r²SCAN run on Mg2AgO6Br (R3) finished: atomic volume = 11.3 Å^3/atom